First-principles data

With HSE06-D3(BJ)//r²SCAN+rVV10, we obtain for the reaction N-Ga(NMe2)2* + NH3 → N-Ga(NH2)(NMe2)* + HNMe2 (co-reactant's ligand exchange; following N-H* + Ga(NMe2)3 → N-Ga(NMe2)2* + HNMe2; the grafted Ga is bonded to one NH and one NH2 of the surface) on GaN(10-10), with one NH2 on each top Ga and one H on each top N (0.99 nm² cell) a calculated electronic gap of the thin slab model with its surface states prior to the reaction step of 2.37 eV, a highest occupied level of the slab relative to the vacuum level before the reaction of -5.11 eV, a pre-reaction slab LUMO (vs. vacuum) of -2.74 eV, a calculated gap between the highest occupied and lowest unoccupied levels of the reacted thin slab (surface states included, any gaseous product removed) of 3.29 eV, an E_HOMO (slab, vs. vacuum, after reaction, any gas product removed) of -5.49 eV and a vacuum-referenced LUMO level of the slab after the step and desorption of any gaseous product of -2.19 eV.

With HSE06 on r²SCAN geometries, we obtain for an O atom (bonded to 2 Ga and 1 Zn; 3.22 Å from the defect) at an O vacancy with one H 3.9 Å away (charge +1; as H on metal; the missing O was bonded to 3 Ga; the metals nearest to the vacant site are Ga at 1.8 Å, Ga at 2.1 Å, Ga at 2.4 Å, Ga at 2.9 Å and Ga at 3.2 Å) in amorphous GaZnO_x (Ga/Zn = 5/1) (remark: such values missed their lab check; a learned potential made the glass) a ¹⁷O QCC (C_Q) of 2.92 MHz.